C9H14N2O2 (P-1) by r2SCAN+rVV10 → number of electrons in occupied 2p states per C atom 2.7, normalized first moment of the occupied C 2p projected density of states about the VBM -4.44 eV, number of electrons in occupied 1s states per H atom 0.7, normalized first moment of the occupied H 1s projected density of states about the VBM -4.78 eV, number of electrons in occupied 2p states per O atom 4.7, normalized first moment of the occupied O 2p projected density of states about the VBM -2.85 eV
Ba2CuO3 (Immm, No. 71) by r²SCAN → number of electrons in occupied 5p states per Ba atom 5.8, normalized first moment of the occupied Ba 5p projected density of states about the VBM -11.75 eV, number of electrons in occupied 3d states per Cu atom 9.3, normalized first moment of the occupied Cu 3d projected density of states about the VBM -2.88 eV, number of electrons in occupied 2p states per O atom 5.3, normalized first moment of the occupied O 2p projected density of states about the VBM -2.45 eV
K3Ni2Cl7 (I4/mmm, No. 139) by r2SCAN+U → number of electrons in occupied 3p states per K atom 6.0, normalized first moment of the occupied K 3p projected density of states about the VBM -11.48 eV, number of electrons in occupied 3d states per Ni atom 8.3, normalized first moment of the occupied Ni 3d projected density of states about the VBM -3.03 eV, number of electrons in occupied 3p states per Cl atom 5.7, normalized first moment of the occupied Cl 3p projected density of states about the VBM -1.42 eV
Zr5In2Si2 (Cmce, No. 64) by r²SCAN → number of electrons in occupied 3p states per Si atom 2.9, occupied Si 3p band center relative to the Fermi level -3.11 eV
Y6AsP2S3 (C2/m) by r²SCAN → number of electrons in occupied 4d states per Y atom 2.0, number of electrons in occupied 4s states per As atom 1.5, occupied As 4s band center relative to the Fermi level -11.46 eV, number of electrons in occupied 4p states per As atom 3.9, occupied As 4p band center relative to the Fermi level -3.26 eV, number of electrons in occupied 3p states per P atom 4.0
La5PdGa2 (Pbam, No. 55) by r²SCAN → number of electrons in occupied 5d states per La atom 2.1, occupied La 5d band center relative to the Fermi level -1.40 eV, number of electrons in occupied 4f states per La atom 0.1, occupied La 4f band center relative to the Fermi level -1.15 eV, number of electrons in occupied 4d states per Pd atom 9.1, occupied Pd 4d band center relative to the Fermi level -3.78 eV
LaRhCu4 (Cmmm) by r²SCAN → number of electrons in occupied 5d states per La atom 2.3, occupied La 5d band center relative to the Fermi level -3.01 eV, number of electrons in occupied 4f states per La atom 0.2, occupied La 4f band center relative to the Fermi level -2.21 eV, number of electrons in occupied 4d states per Rh atom 8.5, occupied Rh 4d band center relative to the Fermi level -2.21 eV
AgCrUS4 (Imma) by r²SCAN → number of electrons in occupied 4d states per Ag atom 9.8, occupied Ag 4d band center relative to the Fermi level -4.18 eV, number of electrons in occupied 3d states per Cr atom 4.7, occupied Cr 3d band center relative to the Fermi level -3.09 eV, number of electrons in occupied 6d states per U atom 2.3, number of electrons in occupied 5f states per U atom 2.9
C15H20Cl2NRh (P21/m) by r2SCAN+rVV10 → number of electrons in occupied 2p states per N atom 3.5, normalized first moment of the occupied N 2p projected density of states about the VBM -5.61 eV, number of electrons in occupied 1s states per H atom 0.7, normalized first moment of the occupied H 1s projected density of states about the VBM -5.66 eV, number of electrons in occupied 4d states per Rh atom 7.7, normalized first moment of the occupied Rh 4d projected density of states about the VBM -1.86 eV
Ca2Au4InAl3 (P-4m2, No. 115) by r²SCAN → number of electrons in occupied 5d states per Au atom 9.6, occupied Au 5d band center relative to the Fermi level -5.34 eV, number of electrons in occupied 5s states per In atom 1.3, occupied In 5s band center relative to the Fermi level -5.95 eV, number of electrons in occupied 5p states per In atom 2.5, occupied In 5p band center relative to the Fermi level -3.23 eV
Rb2Zn2SbAs (P-6m2, No. 187) by r2SCAN+rVV10 → number of electrons in occupied 4p states per Rb atom 6.0, occupied Rb 4p band center relative to the Fermi level -12.16 eV, number of electrons in occupied 3d states per Zn atom 10, occupied Zn 3d band center relative to the Fermi level -7.47 eV, number of electrons in occupied 5s states per Sb atom 1.8, occupied Sb 5s band center relative to the Fermi level -9.22 eV
Ca3Fe5Sn3O16 (Pm, No. 6) by r2SCAN+U → number of electrons in occupied 3d states per Fe atom 5.7, occupied Fe 3d band center relative to the Fermi level -6.81 eV, number of electrons in occupied 5s states per Sn atom 0.6, occupied Sn 5s band center relative to the Fermi level -8.43 eV, number of electrons in occupied 5p states per Sn atom 0.9, occupied Sn 5p band center relative to the Fermi level -5.93 eV
Y2Co2IrB6 (Cmmm, No. 65) by r²SCAN → number of electrons in occupied 2p states per B atom 2.6, occupied B 2p band center relative to the Fermi level -4.05 eV
KTlZn2Cl8 (C2/m, No. 12) by r2SCAN+rVV10 → number of electrons in occupied 3p states per K atom 6.0, normalized first moment of the occupied K 3p projected density of states about the VBM -11.45 eV, number of electrons in occupied 6s states per Tl atom 1.0, normalized first moment of the occupied Tl 6s projected density of states about the VBM -6.39 eV, number of electrons in occupied 6p states per Tl atom 1.3, number of electrons in occupied 3d states per Zn atom 10
Rb2HgTeO4 (I-4, No. 82) by r2SCAN+rVV10 → number of electrons in occupied 5p states per Te atom 1.4, normalized first moment of the occupied Te 5p projected density of states about the VBM -4.46 eV, number of electrons in occupied 2p states per O atom 5.0, normalized first moment of the occupied O 2p projected density of states about the VBM -2.19 eV
Mn2Co2Ir2AlSi (P-4m2, No. 115) by r²SCAN → number of electrons in occupied 3d states per Mn atom 5.7, occupied Mn 3d band center relative to the Fermi level -2.48 eV, number of electrons in occupied 3d states per Co atom 7.9, occupied Co 3d band center relative to the Fermi level -1.86 eV, number of electrons in occupied 5d states per Ir atom 8.2, occupied Ir 5d band center relative to the Fermi level -3.52 eV
TiCuZnIn (Pmmm) by r²SCAN → number of electrons in occupied 3d states per Ti atom 3.1, occupied Ti 3d band center relative to the Fermi level -1.45 eV, number of electrons in occupied 3d states per Cu atom 9.7, occupied Cu 3d band center relative to the Fermi level -3.11 eV, number of electrons in occupied 3d states per Zn atom 9.9, occupied Zn 3d band center relative to the Fermi level -7.48 eV
C12H16INO2S (P21, No. 4) by r2SCAN+rVV10 → number of electrons in occupied 2p states per C atom 2.9, normalized first moment of the occupied C 2p projected density of states about the VBM -4.36 eV, number of electrons in occupied 1s states per H atom 0.7, normalized first moment of the occupied H 1s projected density of states about the VBM -4.93 eV, number of electrons in occupied 2p states per O atom 4.8, normalized first moment of the occupied O 2p projected density of states about the VBM -3.16 eV
CaAgMgF6 (P42nm, No. 102) by r²SCAN → number of electrons in occupied 4d states per Ag atom 9.3, normalized first moment of the occupied Ag 4d projected density of states about the VBM -2.44 eV, number of electrons in occupied 2p states per F atom 5.8, normalized first moment of the occupied F 2p projected density of states about the VBM -2.92 eV
Y3Cu2CmO8 (P4mm, No. 99) by r2SCAN+U → number of electrons in occupied 5f states per curium atom 7.1, center of gravity of occupied Cm 5f states relative to the valence band edge Ev -1.09 eV, number of electrons in occupied 2p states per O atom 5.0, normalized first moment of the occupied O 2p projected density of states about the VBM -3.07 eV
VIr5Ga4 (P4/mmm, No. 123) by r²SCAN → number of electrons in occupied 3d states per V atom 3.8, occupied V 3d band center relative to the Fermi level -2.42 eV, number of electrons in occupied 5d states per Ir atom 8.1, occupied Ir 5d band center relative to the Fermi level -3.37 eV, number of electrons in occupied 4s states per Ga atom 1.0, occupied Ga 4s band center relative to the Fermi level -8.50 eV
Nb2SeSBr2 (Imm2, No. 44) by r²SCAN → number of electrons in occupied 4p states per Br atom 5.3, normalized first moment of the occupied Br 4p projected density of states about the VBM -3.99 eV
Au5ZnSb (P4/mmm, No. 123) by r²SCAN → number of electrons in occupied 5d states per Au atom 9.7, occupied Au 5d band center relative to the Fermi level -4.64 eV, number of electrons in occupied 3d states per Zn atom 10, occupied Zn 3d band center relative to the Fermi level -7.78 eV, number of electrons in occupied 5s states per Sb atom 1.9, occupied Sb 5s band center relative to the Fermi level -9.29 eV
TiTa3Nb6 (P21/m, No. 11) by r²SCAN → number of electrons in occupied 3d states per Ti atom 2.8, occupied Ti 3d band center relative to the Fermi level -1.14 eV, number of electrons in occupied 5d states per Ta atom 3.9, occupied Ta 5d band center relative to the Fermi level -1.68 eV, number of electrons in occupied 4d states per Nb atom 4.3, occupied Nb 4d band center relative to the Fermi level -1.65 eV
Tl4La3YS8 (R-3m) by r2SCAN+rVV10 → number of electrons in occupied 6s states per Tl atom 1.9, normalized first moment of the occupied Tl 6s projected density of states about the VBM -4.31 eV, number of electrons in occupied 6p states per Tl atom 0.9, number of electrons in occupied 5d states per La atom 1.7, number of electrons in occupied 4f states per La atom 0.2, normalized first moment of the occupied La 4f projected density of states about the VBM -1.67 eV
Ba3InSb3 (Pnma) by r2SCAN+rVV10 → number of electrons in occupied 5p states per Ba atom 6.0, normalized first moment of the occupied Ba 5p projected density of states about the VBM -13.60 eV, number of electrons in occupied 5s states per In atom 1.2, normalized first moment of the occupied In 5s projected density of states about the VBM -5.88 eV, number of electrons in occupied 5p states per In atom 2.1, number of electrons in occupied 5s states per Sb atom 1.7
CsAuAsS3 (C2/m, No. 12) by r2SCAN+rVV10 → number of electrons in occupied 4p states per As atom 2.9, number of electrons in occupied 3p states per S atom 4.6, normalized first moment of the occupied S 3p projected density of states about the VBM -2.18 eV
LaPdGa (P-62m, No. 189) by r²SCAN → number of electrons in occupied 5d states per La atom 2.1, occupied La 5d band center relative to the Fermi level -2.34 eV, number of electrons in occupied 4f states per La atom 0.2, occupied La 4f band center relative to the Fermi level -1.87 eV, number of electrons in occupied 4d states per Pd atom 9.2, occupied Pd 4d band center relative to the Fermi level -3.49 eV
C18H54B2P2Si4 (P-1, No. 2) by r2SCAN+rVV10 → number of electrons in occupied 1s states per H atom 0.8, normalized first moment of the occupied H 1s projected density of states about the VBM -4.59 eV
Ag6VF12 (R-3, No. 148) by r²SCAN → number of electrons in occupied 4d states per Ag atom 9.7, normalized first moment of the occupied Ag 4d projected density of states about the VBM -1.54 eV, number of electrons in occupied 3d states per V atom 2.7, normalized first moment of the occupied V 3d projected density of states about the VBM -5.39 eV, number of electrons in occupied 2p states per F atom 5.6, normalized first moment of the occupied F 2p projected density of states about the VBM -4.57 eV
MoCr22C6 (Fm-3m, No. 225) by r²SCAN → number of electrons in occupied 4d states per Mo atom 5.2, occupied Mo 4d band center relative to the Fermi level -2.97 eV, number of electrons in occupied 3d states per Cr atom 5.1, occupied Cr 3d band center relative to the Fermi level -2.35 eV, number of electrons in occupied 2p states per C atom 3.4, occupied C 2p band center relative to the Fermi level -4.94 eV
RaScF5 (Cmcm, No. 63) by r²SCAN → number of electrons in occupied 3d states per Sc atom 1.0, normalized first moment of the occupied Sc 3d projected density of states about the VBM -3.09 eV, number of electrons in occupied 2p states per F atom 5.7, normalized first moment of the occupied F 2p projected density of states about the VBM -2.16 eV